First-principles data

trigonal selenium (space group P3121), uniaxial strain ε = +2% along [11-20] by PBE+D3(BJ) (remark: doubtful: it relaxed to a cell whose proportions differ from the given one's by over 8%) → effective mass of electrons 0.11 m_0
GaAl3O6 (space group R3) by GGA-PBEsol (remark: doubtful) → hole eff. mass (directional harmonic avg.) 1.742 m_0
K2HI (space group P4/mmm), at 1 GPa by HSE06@PBE → calculated minimum direct band gap 3.867 eV
Nb2CN (space group Imm2), +3% biaxial strain in the (010) plane by LDA → density of states N(E) averaged over approximately E_F ± 0.2 eV 0.553 states/eV per atom, mean magnitude of the group velocity on the Fermi surface 3.251 10⁵ m/s
YReOs2Si2 (space group Cmmm), at 3 GPa by GGA-PBE → longest Os bond length in the first coordination shell 2.771 Å, (V − V_0)/V_0 -1.351 %
Y3Si6N11 (space group P4bm), at 6 GPa by HSE06@PBE → calculated minimum direct band gap 4.564 eV
B5AlN6 (space group R3) by GGA-PBEsol → calculated band-gap energy 5.11 eV
TiPdSi2 (space group P21/m), -1.2% isotropic strain within the (100) plane by PET-OMAD-S (machine-learned potential) → E_strain 1.489 meV per atom, mean in-plane stress σ_∥ (positive = tensile) -1.370 GPa
ScGe2NbO8 (space group I-4) by GGA-PBEsol → a-axis lattice constant 4.793 Å, unit-cell parameter c 10.41 Å, crystal density 5.710 g/cm^3, nearest-neighbor distance averaged over all atoms 1.830 Å, d_min(Nb–first shell) 2.024 Å, longest Nb bond length in the first coordination shell 2.198 Å
rock-salt silver chloride by GW (G0W0@LDA) → calculated band-gap energy 2.44 eV [experiment: band gap = 3.25 eV (indirect)]
Sc4Te (space group P-421c) by GGA-PBEsol → crystal density 4.279 g/cm^3, nearest-neighbor distance averaged over all atoms 2.864 Å, a-axis lattice constant 5.958 Å, unit-cell parameter c 6.721 Å, mean bond length between the Sc site and its 7 nearest neighbours 3.119 Å
Mg2Cd2O3S (space group P4/mmm) by optB88-vdW → effective mass of electrons 0.18 m_0
YInAlN3 (space group P21) by mBJ → effective mass of electrons 0.47 m_0
Ge4SSe7 (space group C2) by HSE06@PBE → calculated band-gap energy 2.59 eV
Cd2SeTe (space group P-4m2) by Stillinger-Weber (force field) (remark: without LO-TO splitting) → highest phonon wavenumber at q = 0 (without LO–TO splitting) 242 cm^-1
Zn3SiO5 (space group P4/nmm), -1% isotropic strain within the (001) plane by GGA-PBE → E_strain 1.509 meV per atom, mean in-plane stress σ_∥ (positive = tensile) -2.056 GPa